Simulation summary

(010) 180° domain wall in orthorhombic Pca21 Zr0.964Si0.036O2, with the tetragonal pattern reversed and the polar layers in register, which is locally Pbca, one random arrangement of 168 sites by r²SCAN on r²SCAN+rVV10 geometries (remark: not checked against measurements; a lower form on the path isn't counted) -> wall energy 21 mJ/m²
180° ferroelectric domain wall lying in the (10-10) plane of wurtzite CuI, the zigzag inversion boundary IDB*, at +3% biaxial strain across the polar axis by LDA on r²SCAN+rVV10 geometries (remark: not checked against measurements; the functionals may have ended in unlike forms of the wall) -> wall energy 51.1 mJ/m²
180° ferroelectric domain wall lying in the (11-20) plane of wurtzite Al0.583Lu0.417N, the armchair inversion boundary, one random arrangement of 240 sites by LDA on r²SCAN+rVV10 geometries (remark: not checked against measurements) -> wall energy 189 mJ/m², mean barrier for the wall to move one step, held flat 161 mJ/m²